Computed values

Formula; Case; Theory; Remark; Result
t-phase ZrO2 (P42/nmc) with 6.25% Ga (cation-site basis) and 1.56% compensating O vacancies (O-site basis); clamped to the polar phase's (111) plane at -3% biaxial strain, in its own lowest orientation, one quasi-random Zr30Ga2O63 cell; PBEsol; "not checked against measurements; the tetragonal cell is distorted, and is tetragonal only on average"; "shortest edge of the pseudocubic cell 5.051 Å; middle edge of the pseudocubic cell 5.061 Å; longest edge of the pseudocubic cell 5.220 Å"
atomic C adlayer on Rh(111); 1.01 nm² cell; optB88-vdW//rev-vdW-DF2; the surface itself rearranges; mean formation energy per adsorbate (12.9 per nm², against CH4(g) and H2(g)) 2.67 eV
the aqueous cleavage of the Si-Ge bond of SiH2(GeH3)-GeH3 (a cluster model of SiGe) by HF with acetic acid; 3 further explicit waters, etchant at 1 mol/L, its parts already together, associative path; LC-ωPBE-D3(BJ)/SMD//B3LYP-D4; "this method missed its lab check; ωB97M-V's barriers for Ge and SiGe are far above those from measured etch rates"; "Gibbs energy barrier at 25 °C (largest rise from the reactants or any minimum reached first) 111.2 kJ/mol; log10 of the Eyring rate per bond in s⁻¹ (25 °C, 1 mol/L of preassociated etchant) -6.7"
amorphous InGaZnO4 with a low mass density of 5.24 g cm⁻³; "Ga atom (bonded to 5 O; 3.65 Å from the defect) at an O vacancy holding one H (charge -1; as H on metal; the missing O was bonded to 2 In and 2 Zn; nearest metals In at 1.7 Å, Zn at 1.8 Å, In at 2.1 Å, Zn at 2.3 Å and Ga at 3.4 Å)"; HSE06 on r2SCAN geometries; "such values missed their lab check; a learned potential made the glass; it may ionize in a larger cell; metals trap two of the electrons, and in HSE06 such forms are almost never as stable as charge +1"; quadrupole coupling C_Q of ⁷¹Ga 21.0 MHz
low-cristobalite SiO2(101) with 4.9 single silanol groups per square nanometre; "reaction O-SiH(NMe2)2* → O-SiH2(NMe2)* + MeN=CH2 (β-hydride elimination; following O-H* + SiH(NMe2)3 → O-SiH(NMe2)2* + HNMe2; the grafted Si is bonded to one O of the surface), 1.63 nm² cell"; rev-vdW-DF2//r2SCAN+rVV10; "not checked against measurements; a lower path may exist"; "activation barrier 2.94 eV; reverse barrier (from the adsorbed products) 1.42 eV"
single gas-phase pair of neutral Ga and I atoms; lowest electronic state found, relative to the separate atoms; scalar-relativistic PBE0; not checked against measurements; "interaction energy (0.3 Å apart) 9836.5 eV; interaction energy (0.35 Å apart) 6634.8 eV; interaction energy (0.4 Å apart) 4679.3 eV; interaction energy (0.45 Å apart) 3297.3 eV; interaction energy (0.5 Å apart) 2365.0 eV; interaction energy (0.6 Å apart) 1317.0 eV"
nitrogen-on-oxygen substitutional defect in amorphous indium-gallium-zinc oxide (In:Ga:Zn molar ratio of 2:1:1); at an O site originally bonded to Ga at 1.86 Å, Ga at 1.90 Å, In at 2.05 Å; HISS; "a learned potential made the glass; not checked against measurements, and a related check on crystals missed; a single hole may be bound too weakly; one site in one model"; effective correlation energy U 1.29 eV
(110) face of germanium capped with hydrogen atoms; "reaction Si3H8(g) + H* → SiH3* + Si2H6(g) (exchange with a surface group; the two bonds swap partners) at a surface Ge atom, 1.36 nm² cell"; ωB97M-V//r2SCAN+rVV10 with a CCSD(T) cluster correction; "not checked against measurements; a lower path may exist"; "activation barrier (from the adsorbed state) 2.50 eV; transition-state energy (relative to the separated reactants) 2.07 eV; reverse barrier (from the adsorbed products) 2.75 eV; overall barrier (largest rise from any state to a later one, desorption included) 2.50 eV"